DFT results

crystal, system, method, lowest Wiberg bond order from Ta to the ligand's carbonyl O, highest Wiberg bond order from Ta to the ligand's carbonyl O, Ta–oxo Wiberg bond index, Wiberg index W_Ta–OH
aqueous [TaO(C5H7O2)2(OH)] complex, "distorted octahedral, singlet, ligand bound by 4 carbonyl O; ligand, in any protonation state: acetylacetonate", ωB97M-V/SMD//B3LYP-D4 with no outer waters, 0.30, 0.59, 1.70, 0.88